Computed values

formula	space group	system	theory	remark	ΔEf [eV per atom]
tetragonal Ba2IrO4	No. 139	-	DFT-LDA	doubtful: it includes the strain energy of another functional's geometry	-2.3
Zr2Ti2VN5	I4mm	-	r2SCAN meta-GGA	-	-1.7
trigonal HfNbCN	No. 156	-	PET-MAD-S 1.6 (machine-learned potential)	-	-1.3
orthorhombic Ir4Co6NiPtAl4	No. 69	-	HSE06 hybrid DFT	doubtful: it includes the strain energy of another functional's geometry	-0.5
monoclinic ZnSb2	No. 14	-	r2SCAN+SOC	doubtful: it includes the strain energy of another functional's geometry	-0.1
orthorhombic ordered CdS0.5Se0.5	No. 59	-	r2SCAN+D3(BJ)-ATM	-	-0.7
orthorhombic CdSn2S3	No. 44	two-dimensional structure, layer number N = 1	mBEEF	doubtful: it includes the strain energy of another functional's geometry	-0.4
Hf2TiSe4Te2	Cm	sheet, 1 layer	r2SCAN+rVV10	doubtful: it includes the strain energy of another functional's geometry	-1.2
monoclinic HfZrTiPtS8	No. 10	-	r2SCAN+D3(BJ)	-	-1.4
orthorhombic Ca3MgIn	No. 63	-	r2SCAN meta-GGA	-	-0.3
tetragonal NbRh4Al5	No. 123	-	DFT (PBEsol)	-	-0.9
tetragonal NbVAl2	No. 123	-	DFT-LDA	-	-0.2
orthorhombic Cs8AgAuBr6	No. 71	-	AM05	doubtful: it includes the strain energy of another functional's geometry	-1.3
orthorhombic Lu3Ru2Ge3	No. 63	-	PET-OMAD-S (machine-learned potential)	-	-0.8
hexagonal BaMg6Ag4	No. 187	-	PET-OMAD-S (machine-learned potential)	-	-0.2
monoclinic Ge2C3	No. 8	-	MACE-MPA-0 (machine-learned potential)	-	0.7